DFT results

Sc4Co2Ru (R-3m)
functional: r2SCAN
mean atomic volume: 17.5 Å³ per atom

tetragonal Y₃Ag₂ (P4/mmm)
functional: r2SCAN
mean atomic volume: 25.9 Å³ per atom

orthorhombic Pb₂MnNpS₅ (Cmc2₁)
functional: r2SCAN
mean atomic volume: 24.8 Å³ per atom

tetragonal La₂Y₂CSb₂ (I4/mmm)
functional: r2SCAN+rVV10
mean atomic volume: 27.4 Å³ per atom

Cu2(HF)2(HF2)F2 (C2/c)
functional: r2SCAN+U
mean atomic volume: 11.6 Å³ per atom

tetragonal TiCrSi (P4/nmm)
functional: r2SCAN
mean atomic volume: 14.4 Å³ per atom

Sr2MgIr2 (C2/c)
functional: r2SCAN
mean atomic volume: 24.3 Å³ per atom

rhombohedral Ba₆IrPd₂Au (R3)
functional: r2SCAN
mean atomic volume: 40.1 Å³ per atom

orthorhombic Sc₅As₂Se₂ (Cmce)
functional: r2SCAN
mean atomic volume: 19.7 Å³ per atom

monoclinic La₈CoNiRu₂ (P2/m)
functional: r2SCAN
mean atomic volume: 31.6 Å³ per atom

triclinic KHg₂RhCl₈ (P-1)
functional: r2SCAN+rVV10
mean atomic volume: 25.3 Å³ per atom

tetragonal ZrPd₆Ag (P4/mmm)
functional: r2SCAN
mean atomic volume: 15.8 Å³ per atom